{"compound": "ST12 C", "method": "PBE", "calculated lowest direct band-gap energy E_dir [eV]": 5.540, "measured": "C (diamond): smallest direct gap = 7.3 eV (E0' transition)"}
{"compound": "Ta2O5", "space_group": "Cmmm", "system": "+1.5% uniaxial strain along [100]", "method": "SevenNet-0 (machine-learned potential)", "strain energy Es [meV atom⁻¹]": 2.279, "stress along the uniaxial loading direction (positive for tension) [GPa]": 3.464}
{"compound": "ordered GaTe0.5Se0.5", "system": "two-dimensional structure, +4.5% uniaxial strain along a shortest lattice vector, other dimensions held", "method": "PBEsol", "remark": "doubtful", "electron affinity (EA) [eV]": 4.73}
{"compound": "ordered AlP0.25As0.75", "space_group": "Amm2", "method": "PBEsol+D3", "conduction-band effective mass [m_0]": 0.29}
{"compound": "ordered In0.5Al0.5As0.375Sb0.625", "space_group": "Pmm2", "method": "TPSS", "remark": "doubtful: it includes the strain energy of another functional's geometry", "formation energy [eV/atom]": -0.16}
{"compound": "Fe2RuLaO6", "space_group": "R3", "method": "WC", "density of electronic states g(E) within roughly 0.2 eV on either side of the Fermi level [states/eV per atom]": 0.486, "electron spin polarization in an energy window around EF [%]": -87.00, "max. atomic spin moment ms [μ_B]": 3.389}
{"compound": "A-type Y2O3", "space_group": "P-3m1", "system": "+1% biaxial strain in the (0001) plane, other dimensions held", "method": "PBE", "hole conductivity effective mass (directional harmonic mean) [m_0]": 0.929, "strain energy Es [meV atom⁻¹]": 3.148, "avg. in-plane stress (+ = tension) [GPa]": 3.585}
{"compound": "CoNiSn2", "space_group": "Pmma", "method": "LDA", "remark": "doubtful: it includes the strain energy of another functional's geometry", "formation energy [eV/atom]": -0.20}
{"compound": "MoNb", "space_group": "P4/mmm", "system": "on the lattice of NbRh", "method": "PBEsol", "average distance from each atom to its closest neighbor [Å]": 2.769, "mean bond length between the Mo site and its 12 nearest neighbours [Å]": 2.789}
{"compound": "ordered AlAs0.25Sb0.75", "space_group": "R3m", "method": "PBEsol", "hole conductivity effective mass (directional harmonic mean) [m_0]": 0.180, "Voigt–Reuss–Hill shear modulus [GPa]": 30.36, "polycrystalline Young's modulus (Hill) [GPa]": 77.31, "single-crystal elastic constant C11 [GPa]": 101.8, "single-crystal elastic constant C12 [GPa]": 35.93}
{"compound": "WSe2", "system": "two-dimensional structure, on the lattice of WS2", "method": "LDA", "conduction-band effective mass [m_0]": 0.48}
{"compound": "Cd3SSe2", "space_group": "Cm", "system": "-0.5% uniaxial strain along [001]", "method": "r2SCAN", "conduction-band effective mass [m_0]": 0.12}